Simulation summary

wurtzite AlN (P63mc), Cr on Al's site, charge -1, spin 2, about C3v symmetry, nucleus: Al with 4 N at 1.83 to 1.91 Å, 3.12 Å from the atom with the most spin, mean of 6 alike
functional: PBEsol on HSE06 geometries
remark: the isotropic part lacks core polarization
isotropic ²⁷Al hyperfine coupling a: 5.67 MHz
axial ²⁷Al hyperfine coupling b (A∥ = a + 2b): 0.54 MHz